{"compound": "hexagonal NbSn", "space_group": "P6_3/mmc", "system": "(10-10) face", "method": "r2SCAN", "surface energy σ [J m-2]": 1.27}
{"compound": "In5Sn2Bi5", "space_group": "C2/m", "system": "(010) surface", "method": "RPBE", "surface energy σ [J m-2]": 0.16}
{"compound": "CsCl-type VMn", "system": "(100) face", "method": "r2SCAN", "surface energy σ [J m-2]": 2.25}
{"compound": "tetragonal CaSb2S2F4", "space_group": "I4/mmm", "system": "(116) face", "method": "r2SCAN", "surface energy σ [J m-2]": 0.25}